Simulation summary

Mg3CdZn2S6 (P3m1)
functional: PBE
conduction-band effective mass: 0.20 mₑ